DFT results

wolframite-type MgMoO₄ (space group P2/c) / r2SCAN / mean electron effective mass: 1.82 m_e
Ti₅Sn₃ (space group P6₃/mcm), Mn substituting for Ti (Mn_Ti) (15-fold site), on 1 of 20 sublattice sites / HSE06 / substitution energy: 0.66 eV
CuB₂SnO₆ (space group P-1), neutral O vacancy (V_O) (site 2 of 3), 30-atom host supercell, chemical potentials taken from the elemental phases / PBEsol / formation energy: 4.75 eV
HfZrS2Se2, P substituting for Se (site 1 of 4) in a sheet, 1 in 12 / r2SCAN / lattice constant a: 3.719 Å / lattice constant b: 12.86 Å / height between the outermost atoms: 3.246 Å / mean distance from the doped site to its 3 nearest neighbours: 2.546 Å / change in area per atom: -0.819 %